When the band of the wag of SiH2 bonded to C and Ge (mixed with the rock of CH3 bonded to Si; Si-C stretch of CH3 bonded to Si; one mode per cell) at the reacting site after the step SiH3CH3(g) → SiH2CH3* + H* (at the two atoms of one dimer (bare Ge and bare Ge)) on adsorbate-free Ge(001)-(2x1) (2.6 nm² surface cell) is calculated with DFT (PBEsol) (remark: not checked against measurements; the product may have lower forms), the per-cell infrared absorption intensity for light polarized normal to the surface is 11 km/mol. When an O atom (bonded to 2 Si at 1.64 Å with an angle of 166°; 2.2 Å from the defect's centre; 0.4 Å into the amorphous Si4O5N2 from the interface) at an N vacancy (charge 0; spin moment 1 μB; 0.4 Å into the amorphous Si4O5N2 from the interface) in a stack of Si4O5N2 on Si(001) is calculated with r2SCAN ΔSCF on HSE06 geometries (remark: atoms' shifts narrowly missed their lab check; one small model of the interface; the mean of any spin-split line), the ΔEB(O 1s) referenced to the average line position inside the a-Si4O5N2 layer without the defect is -0.66 eV. We ran r2SCAN with half a core hole on an O atom (neighbours In at 2.06 Å (which has 4 O), In at 2.16 Å (5 O), Zn at 2.16 Å (4 O), In at 2.34 Å (6 O); 2.42 Å from the defect) at an O vacancy (charge +2; the missing O was bonded to 2 In and 2 Zn; nearest metals Zn at 1.9 Å, Zn at 2.3 Å, In at 2.3 Å, In at 3.0 Å and Zn at 3.3 Å) in amorphous InGaZnO4 of low density (4.75 g/cm³) (1 eV broadening, energy scale calibrated to ZnO's measured peak) (remark: not checked against measurements; a learned potential made the glass; the structure isn't a minimum in HSE06; includes a lasting rearrangement of the glass) and found that its cross section at the 1st of 3 maxima in the O K-edge NEXAFS spectrum is 1.04 Mb, its O K-edge absorption cross section at the 2nd of 3 peaks is 0.79 Mb and its σ_abs at the 3rd of 3 O K-edge peaks is 0.78 Mb. When Sn on Ga's site next to a vacancy of Ga in zinc-blende GaAs [F-43m] (charge -1, spin 1/2, about C1 symmetry, nucleus: As with 4 Ga at 2.45 to 2.48 Å, 4.09 Å from the atom with the most spin) is calculated with HSE06 hybrid DFT (remark: probably depends on the cell's size; sensitive to the k-mesh; the isotropic part lacks core polarization; in a test radical the isotropic part was over 25% off the all-electron value), the ⁷⁵As isotropic hyperfine coupling constant a_iso is 17.8 MHz and the ⁷⁵As dipolar hyperfine coupling A_dip (A∥ = A_iso + 2A_dip) is 18.3 MHz. When substitutional Ca on the Al site in luzonite Ga0.75Al0.25As [P-43m, cubic] (ordered alloy) is calculated with DD-RSH-CAM, the nearest-neighbour Ca–As distance, charge state 0 is 2.75 angstrom, the Ca dopant offset from the lattice site at q = 0 is 0.41 angstrom, the nearest-neighbour Ca–As distance, charge state -1 is 2.72 angstrom and the Ca dopant offset from the lattice site at q = -1 is 0.04 angstrom. We ran r2SCAN meta-GGA on one added atom of gallium in CoSi2 [Fm-3m, cubic] (having replaced one Co by kick-out, that Co pushed off its site) (remark: probably only metastable against splitting into two defects) and found that its displacement of the Ga atom from the nearest ideal Co lattice site is 0.03 angstrom. When an O atom (bonded to 2 Ga and 1 Zn; 2.95 Å from the defect) at an O vacancy holding two H (charge +2; as one H on metal and a hydroxyl; the missing O was bonded to 1 Ga and 3 Zn; nearest metals Ga at 1.7 Å, Zn at 2.1 Å, Zn at 2.3 Å, Zn at 2.9 Å and Ga at 3.4 Å) in amorphous GaZnO_x (Ga/Zn = 1/2) is calculated with LAK on r2SCAN geometries (remark: such values missed their lab check; a learned potential made the glass), the oxygen-17 quadrupolar coupling C_Q is 3.93 MHz. We ran r2SCAN on HSE06 geometries on substitutional As on the Ge site in rutile GeO2 [P42/mnm, tetragonal] (charge 0, spin 1/2, about D2h symmetry, nucleus: As with 6 O at 1.93 to 1.96 Å, part of the defect and with the most spin) (remark: this charge is never the stable one; the isotropic part lacks core polarization; in a test radical the isotropic part was over 25% off the all-electron value) and found that its ⁷⁵As isotropic hyperfine coupling constant a_iso is 7325 MHz and its ⁷⁵As dipolar hyperfine coupling A_dip (A∥ = A_iso + 2A_dip) is -3.49 MHz. We ran ωB97X-D3(BJ) on the gas-phase oxidative addition CoCl2 + CH3OH → CoH(CH3O)Cl2 (remark: a species has a lower, rearranged form; a species is a high-lying doublet, not what would really form) and found that its r(O···H) in the product (cleaved bond) is 2.35 angstrom, its O–H Mayer bond order in the product (broken bond) is 0.03, its length of the newly formed Co–O bond in the product is 1.69 angstrom, its Co–O Mayer bond order in the product (new bond) is 1.09, its length of the newly formed Co–H bond in the product is 1.40 angstrom and its Co–H Mayer bond order in the product (new bond) is 0.83. We ran optB88-vdW//rev-vdW-DF2 on the surface reaction SiH3Cl* → SiH2Cl* + H* on NiSi (111), Ni/Si-terminated, carrying 1.9 Cp per nm² beforehand (supercell area of 1.54 nm²) (remark: the same calculation in rev-vdW-DF2 missed its lab check on clean surfaces' barriers; the surface itself rearranges; it binds differently on the clean surface; the clean surface's cell may differ in width; the clean surface's value is doubtful) and found that its ΔEa,app (covered − clean), with gas-phase reference states is 0.00 eV. When Be on Al's site in Ru2Al3 [I4/mmm] (the lowest of the inequivalent sites, rich limits set by the pure elements or spontaneous vacancies, ignoring other compounds) is calculated with PBEsol on r2SCAN geometries (remark: not checked against measurements), the heat of solution of bulk beryllium at the Ru-rich limit is -0.27 eV and the heat of solution of bulk beryllium at the Al-rich limit is 0.85 eV. We ran r2SCAN + transition-state theory on oxygen vacancy (V_O) in amorphous indium lanthanum oxide with In:La = 5:1 (mean across sites) (remark: a learned potential made the glass; not checked against measurements; leaves out hops that are too fast for the theory, which lowers the mean) and found that its order of magnitude (log10) of the per-second rate of the vacancy's lowest-barrier move at 100 °C, charge state +2 is 7.0 and its order of magnitude (log10) of the per-second rate of the vacancy's lowest-barrier move at 250 °C, charge state +2 is 8.7. When a P–H defect pair (P_Si–H_i) in zircon (ZrSiO4) (charge 0, Cs symmetry, local vibrational mode: the 2nd highest of 5, a bend or wag of H across its bond to P) is calculated with r2SCAN meta-GGA, the harmonic isotopic shift on replacing ¹⁶O with ¹⁸O at a site 1.63 Å from the defect's P is -2.7 cm-1. We ran r2SCAN+rVV10 on a neutral Y atom on In's site in clean InN(0001)-(2×2) with In adatoms (1.30 nm² supercell) (remark: this method missed its lab check; its electronic state is in doubt) and found that its segregation energy from the fifth atomic layer to an adatom's place (negative if favourable) is 3.20 eV, its segregation energy from the fifth atomic layer to a top-layer site that bears an adatom (negative if favourable) is 0.08 eV, its ΔE(5 → 1, threefold site) for segregation between atomic layers (negative if favourable) is -0.24 eV and its E_seg (atomic layer 5 → 3, negative if favorable) is -0.08 eV. We ran r2SCAN meta-GGA on the 18 O atoms (those within 4 Å of the defect) at an O vacancy with one H 3.5 Å away (charge -1; as H on metal; the missing O was bonded to 1 Ga and 3 Zn; the metals nearest to the vacant site are Zn at 1.5 Å, Ga at 1.7 Å, Zn at 2.0 Å, In at 3.3 Å and Ga at 3.5 Å) in amorphous In-Ga-Zn oxide (In:Ga:Zn = 3:2:1) (remark: not checked against measurements; a learned potential made the glass; metals trap two of the electrons, and in HSE06 such forms are almost never as stable as charge +1; without the cell's charged background, about 0.2 eV higher per unit of positive charge) and found that its initial-state ⟨EB(defect) − EB(no defect)⟩ for the O 1s level of the same atoms is 0.01 eV. When the breaking of the Si-N bond of Si(SiH3)2(NH2)-NHSiH3 by HF2⁻ in water (silicon-rich nitride cluster model) (associative attack at 1 molar etchant, with 3 more water molecules included explicitly) is calculated with r2SCAN-D4/SMD//B3LYP-D4 (remark: this method missed its lab check; probably overstates the barrier, as another protonated group would leave first; ωB97M-V's Si-N barriers are far below those from measured etch rates), the Gibbs energy of activation at 25 °C taken as the largest increase from the reactants or any preceding minimum is 54.5 kJ mol⁻¹ and the log10 of the reaction rate per bond in 1/s from the Eyring equation at 25 °C with 1 M etchant is 3.2. We ran r2SCAN+rVV10//rev-vdW-DF2 on Mo(CO)6 on Mo(321) with 6.6 preadsorbed CO per nm² (supercell area of 1.67 nm²) (remark: the same calculation in rev-vdW-DF2 missed its lab check on clean surfaces; an adsorbed state may be short-lived) and found that its adsorption energy ΔE_ads (exothermic negative) is -3.86 eV and its change in adsorption energy relative to the clean surface (positive = weaker binding) is 2.10 eV. We ran r2SCAN+rVV10 on the band of the wag of NH2 bonded to Hf and Si (mixed with the Si-N stretch of NH2 bonded to Hf and Si; the 4th highest in wavenumber of 4 such; one mode per cell) at the reacting site after the step N-H* + HfI4 → N-HfI3* + HI on β-Si3N4(0001) with 6.0 NH2 and 6.0 NH per nm² (1.5 nm² cell) (remark: not checked against measurements; the product may have lower forms; less sure, as it couples to atoms that were held) and found that its per-cell infrared absorption intensity for light polarized normal to the surface is 3.0 km/mol. When a two-layer PtSSe on SnS2 heterostructure in the AbC AcB stacking, with S-Pt-Se sequence from the bottom in the top layer (site order bottom to top, uppercase = anion, coherently strained layers) is calculated with rev-vdW-DF2 (remark: not checked against measurements; sensitive to the choice of valence shells), the interlayer separation measured between the facing planes of atoms is 2.902 angstrom. When an O atom (bonded to 1 In and 2 Ga; 2.92 Å from the defect) at interstitial H (charge -1; as H on metal; nearest metals In at 1.8 Å, Ga at 2.5 Å, Ga at 2.7 Å, Ga at 2.9 Å and Ga at 3.0 Å) in amorphous In-Ga oxide (In:Ga = 1:5) is calculated with LAK on r2SCAN geometries (remark: such values missed their lab check; a learned potential made the glass; usually not the lowest form at this charge), the oxygen-17 quadrupolar coupling C_Q is 6.14 MHz. When the reaction AlH(CH3)2* → Al(CH3)2* + H* on Al-terminated γ-TiAl(110) precovered with 3.7 CH3CH(CH3)O per nm² (supercell area of 1.37 nm²) is calculated with harmonic transition-state theory on r2SCAN+rVV10//rev-vdW-DF2 (remark: the same calculation in rev-vdW-DF2 missed its lab check on clean surfaces' barriers; the layer rearranges into a higher form than its reference, and a lower one may exist; the search may have missed a lower arrangement of the layer; the barrier may be far too high, as the top wasn't joined to the reactant; no saddle, as the path falls straight to the products; the slab's lower magnetic state isn't used; further bonds break past the saddle), the log₁₀(k_−1/s⁻¹), reverse step, per site with θ = 1 for each reacting adsorbate, T = 300 °C is -0.3. We ran HSE06 hybrid DFT on interstitial-type H defect near the boundary of non-crystalline ZrO2 on non-crystalline Al2O3 (on the a-ZrO2 side, 5.8 Å from interface 2, bonds: 1 O at charge +1, 2 Zr at charge -1, Fermi level at the valence band maximum of a-ZrO2, chemical potential from H2 molecules) (remark: one site in one model; its depth differs with its charge; not checked against measurements) and found that its E^f (q = +1) is -3.65 eV. When substitutional Ag on the Si site in zinc-blende Si0.5Ge0.5 [F-43m, cubic] (an ordered alloy, charge -2, spin 1/2, about C1 symmetry, nucleus: Si with 4 Ge at 2.40 to 2.41 Å, 6.01 Å from the atom with the most spin) is calculated with PBEsol on HSE06 geometries (remark: the isotropic part lacks core polarization), the ²⁹Si isotropic hyperfine coupling constant is -16.7 MHz and the anisotropic HF interaction constant b for ²⁹Si (defined by A∥ = a + 2b) is -3.43 MHz. We ran ωB97M-V without VV10//ωB97X-D3(BJ) on gaseous Y(OEt)3 (name: triethoxoyttrium) (remark: not checked against measurements) and found that its mean static electronic polarizability ⟨α⟩ is 19.3 Å^3. We ran r2SCAN ΔSCF on HSE06 geometries on an O atom (bonded to 3 Si at 1.76 to 1.79 Å; 2.4 Å from the defect's centre; 1.3 Å into the amorphous SiO2 from the interface at the N face (000-1) of GaN) at an O vacancy (charge +2; 2.7 Å into the amorphous SiO2 from the interface at the N face (000-1) of GaN) in a stack of SiO2/GaN (polar faces) (remark: atoms' shifts narrowly missed their lab check; one small model of the interface) and found that its O 1s CLS vs. the same atom with the defect absent is 2.77 eV. When dissolved Cd in TiB2 [P6/mmm] (rich limits set by the pure elements or spontaneous vacancies, ignoring other compounds) is calculated with RPBE on r2SCAN geometries (remark: the same calculation in r2SCAN missed its lab check; may not be converged with the cell's size; this route is in doubt), the equilibrium activation energy Q for diffusion via Ti vacancies in the Ti-rich limit, measured from its lowest-energy site is 10.03 eV and the activation energy for Ti-vacancy-mediated diffusion at equilibrium under B-rich conditions, referenced to the most stable site is 6.92 eV. When a Zn atom (with a share of the trapped electrons; neighbours O at 1.97, 1.98 and 2.06 Å; nearest metal In at 2.60 Å; 1.74 Å from the defect) at an O vacancy (charge 0; the missing O was bonded to 1 In and 2 Zn; nearest metals In at 1.3 Å, Zn at 1.7 Å, Zn at 2.7 Å, Zn at 2.8 Å and Zn at 3.2 Å) in amorphous phase of In-Ga-Zn-O with 5:1:6 cation stoichiometry is calculated with LAK on r2SCAN geometries (remark: such values missed their lab check; a learned potential made the glass; includes a lasting rearrangement of the glass), the QCC C_Q for Zn-67 is 6.6 MHz and the asymmetry ηQ of the quadrupole coupling tensor is 0.59. We ran HSE06 hybrid DFT on a Sr–Sr defect pair (Sr_Hf–Sr_Hf) in HfO2 [Pca21, orthorhombic] (charge 0, spin 1, about C1 symmetry, nucleus: Sr with 8 O at 2.32 to 3.02 Å, part of the defect, 2.32 Å from the atom with the most spin) (remark: the electron may be partly the host's own) and found that its f-electron spin density integrated over the atomic PAW sphere is 0.004 electrons. We ran r2SCAN meta-GGA on an In atom (with a share of the trapped electrons; neighbours O at 2.11, 2.16, 2.27 and 2.48 Å; nearest metal In at 2.82 Å; 3.01 Å from the defect) at an O vacancy (charge 0; the missing O was bonded to 2 In, 1 Ga and 1 Zn; nearest metals Ga at 2.2 Å, Zn at 2.2 Å, In at 2.3 Å, In at 2.6 Å and In at 3.0 Å) in amorphous phase of In-Ga-Zn-O with 2:1:1 cation stoichiometry (remark: a learned potential made the glass; includes a lasting rearrangement of the glass) and found that its excess s-electron population in the atomic sphere over that of the same atom in the absence of the defect is 0.16. We ran DD-r2SCAN on substitutional Na on the Al site in sapphire (Al2O3) (M_tot = 1 μ_B at q = -1, M_tot = 0 μ_B at q = -2) (remark: such values missed their lab check) and found that its vertical emission energy for radiative capture of an electron by the defect in charge state -1 is 5.94 eV, its vertical optical transition energy for electron ionization at q = -2 is 9.12 eV, its vertical luminescence energy for valence-band hole capture, initial defect charge -2 is 1.03 eV and its vertical hole photoionization energy of the defect in charge state -1 is 4.21 eV. We ran HSE06 hybrid DFT on a B–vacancy defect pair (B_Ga–Va_N) in alpha-GaN (N↑ − N↓ equivalent to 1 μB at q = +2 and 0 μB at q = +1, higher-lying local minimum at q = +1) (remark: one charge is never the lowest (negative U)) and found that its (+/2+) CTL above the VBM is 0.69 eV and its (+/2+) CTL below the CBM is 2.52 eV. When the band of the Si-H stretch of SiH2 bonded to three Ir (the higher in wavenumber of 2 such; one mode per cell) at the reacting site before the step SiH3* → SiH2* + H* (earlier: SiH4 dissociates at its bond to H) on uncovered (111) face of iridium (1.0 nm² surface cell) is calculated with rev-vdW-DF2 (remark: one H had left the Si atom beforehand, which the equation doesn't show), the ⟨d⟩ of the stretching bonds is 1.500 angstrom.